Simulation summary

W on Ga's site with added H near the interface of amorphous Al2O3 on β-Ga2O3(-201), interface 1, 0.3 Å deep in β-Ga2O3
functional: HISS
remark: one site in one model; includes a wider rearrangement of the stack; its depth differs with its charge; not checked against measurements
charge transition level (CTL) -2/-3 with the β-Ga2O3 VBM set to zero: 5.15 eV